Calculated properties

ordered Al0.5In0.5N (space group Pmc21, #26) | PBEsol | ΔH_mix relative to InN (P63mc) and AlN (P63mc): 35.25 meV/atom